Ni2ZnSn2Pb2 (space group Cm, #8) was studied in DFT (LDA) (remark: doubtful: it includes the strain energy of another functional's geometry), where its Ni2ZnSn4–Ni2ZnPb4 mixing energy (R-3m endmembers as reference) equals 10.99 meV per atom.